Computed values

4H-SiC(000-1), with one H on each top C atom, recoil ejection of CH from the surface, 0.98 nm² cell, 0 K, initial velocity along the outward normal given to the whole CH unit, which is anchored by 3 C-Si bonds and whose C sits 1.10 Å below the top atom | r²SCAN (remark: on a coarse k-mesh that may miss the band edges) | calculated slab Eg before the momentum kick: 3.26 eV
Si(111) with an on-top H monolayer (one per top Si) in which Br replaces H at an areal density of 5.2 nm⁻², recoil ejection of Br from the surface, outward normal impulse on an outermost bromine atom bound to 1 surface silicon atom, 1.15 nm² simulation cell at 0 K | r²SCAN (remark: on a coarse k-mesh that may miss the band edges) | calculated slab Eg before the momentum kick: 1.39 eV
HF-modified H:Si₀.₅Ge₀.₅(100)-(2×1) (3.3 added HF/nm², originally one H per dimer atom), recoil ejection of GeH2 from the surface, 1.22 nm² cell, 0 K, initial velocity along the outward normal given to the whole GeH₂ unit, which is anchored by 2 Ge-Si bonds and whose Ge sits 3.16 Å below the top atom | r²SCAN (remark: on a coarse k-mesh that may miss the band edges) | calculated slab Eg before the momentum kick: 1.88 eV
GaN(112̄0) surface (space group P6₃mc), B4 structure, 19.1-Å-thick slab, structure optimized in the 1×1 lateral cell, atomic layers 1.59 Å apart at the cleavage plane, top and bottom each ending in Ga and N | r²SCAN (remark: on a k-mesh that may miss the band edges) | calculated slab band gap including surface states: 2.22 eV
β-Si₃N₄(0001) slab carrying 6.0 OH and 6.0 NH per square nanometer, recoil ejection of NH from the surface, 1.50 nm² cell, 0 K, initial velocity along the outward normal given to the whole NH unit, which is anchored by 2 N-Si bonds and whose N sits 1.35 Å below the top atom | r²SCAN (remark: on a coarse k-mesh that may miss the band edges) | calculated slab Eg before the momentum kick: 5.01 eV
fluorinated monoclinic HfO2(001), with 7.6 bridging F per nm², recoil ejection of F from the surface, PKA: outermost F with 2 F–Hf bonds to the surface, direction: outward normal, cell: 1.06 nm², temperature: 0 K | r²SCAN (remark: on a coarse k-mesh that may miss the band edges) | calculated slab Eg before the momentum kick: 4.82 eV
AlN (space group P6₃mc), cleavage fracture along a (101̄0) sheet of He_i defects, wurtzite phase, He areal density 1.62 nm⁻² (1 per 4 in-plane primitive cells), neutral supercell, cleavage plane between atomic layers separated by 1.79 Å, mixed Al/N termination on each side, He on the relaxed cleavage surface | r²SCAN (remark: may depend on the slab's thickness; on a k-mesh that may miss the band edges) | calculated slab band gap including surface states: 3.52 eV
Ga2O3 (space group C2/m), (001) surface, β-gallia-type structure, axes b < c < a, β = 104°, 17.0 Å slab, relaxed in the 1×1 cell, cut between atomic planes 0.71 Å apart, with O outermost on both sides | r²SCAN (remark: may depend on the slab's thickness; on a k-mesh that may miss the band edges) | calculated slab band gap including surface states: 1.69 eV